Crystal & Symmetry & System & Functional & Result \\
\hline
tetragonal Cu6NiZn & P4/mmm & -1.5% equibiaxial strain in (001) & PBEsol & volume 11 Å^3/atom \\
Ag2InSbSe4 & Cccm & - & r2SCAN & density of electronic states g(E) within roughly 0.4 eV on either side of the Fermi level 0.199 states/eV per atom; relative energy E_rel (reference: I-4m2 ordering) -11.38 meV atom⁻¹ \\
trigonal CdSe2TeZn2 & P3m1 & - & SevenNet-l3i5 (machine-learned potential) & Hill shear modulus 17.79 GPa; modulus of elasticity (Hill average) 47.43 GPa; elastic stiffness coefficient c11 72.88 GPa; elastic stiffness coefficient c12 33.59 GPa; elastic stiffness coefficient c13 31.63 GPa; elastic stiffness coefficient c33 88.17 GPa \\
cubic H6NaPbRh & F-43m & - & BEEF-vdW & effective mass of electrons 0.51 mₑ \\